Calculated properties

surface-hydroxylated m-HfO2(001) (7.6 OH_br/nm²), Hf atom (in C6H16HfN2; bonded to 2 N, and to 3 O of the surface) of the adsorbed product of the step O-H* + O-Hf(NEtMe)3* → (O)2Hf(NEtMe)2* + HNEtMe (earlier: Hf(NEtMe)4 binds at O-H and loses NEtMe as HNEtMe), adsorbed at an areal density of 0.95/nm² | PBEsol ΔSCF on r²SCAN+rVV10 geometries (remark: its lab check passed, but had no case like this; the product may have lower forms; less sure for a transition metal in a compound) | Hf 4f7/2 relative binding energy (substrate line set to zero): -0.48 eV
OH-terminated amorphous SiO2 (4.1 OH nm⁻²), Hf atom (in a molecule with no bond to the surface; bonded to O and 11 C) of intact adsorbed Hf(MeCp)2Me(OMe), adsorbed at an areal density of 0.69/nm² | PBEsol ΔSCF on r²SCAN+rVV10 geometries (remark: not checked against measurements; one small patch, and a learned potential made the glass; the surface is metastable, as it has a lower form; less sure for a transition metal in a compound) | core-level Hf 4f7/2 binding-energy shift (relative to Hf bonded to O and 11 C in gaseous Hf(MeCp)2Me(OMe)): 0.46 eV